Calculated properties

1. NeBe3AlF9 (space group R32): r2SCAN net magnetization 0.00 μB per atom
2. AgLaO2 (space group No. 194): r2SCANh net magnetization 0.00 μB per atom
3. FeGaMnSe4 (space group No. 82): r2SCAN maximum local magnetic moment 4.11 μ_B, μ_0M_s 0.00 T, magnetic energy difference ΔE = E_other − EFM (lowest-energy other order) -233 meV per magnetic atom
4. SnAs2S (space group Pmn21): DD-r2SCANH with spin-orbit coupling smallest vertical gap relative to the band gap Eg, both from DD-r2SCANH 0.16 eV
5. Cu3Gd3Sb4 (space group No. 220): r2SCAN maximum local magnetic moment 7.06 μ_B, μ_0M_s 0.37 T, magnetic energy difference ΔE = E_other − EFM (lowest-energy other order) -8 meV per magnetic atom
6. Ti5As6 (space group Cmc21): r2SCAN cell volume per atom 18.5 A^3/atom
7. AuI3Rb (space group No. 139): r2SCAN+rVV10 net magnetization 0.00 μB per atom
8. Ca2SiB7 (space group Pmc21): r2SCAN K0 136 GPa